| crystal | space group | method | saturation magnetization [T] | spin polarisation P(E_F) [%] |
|---|---|---|---|---|
| VFeNiAl | F-43m | r²SCAN | 0.49 | 100 |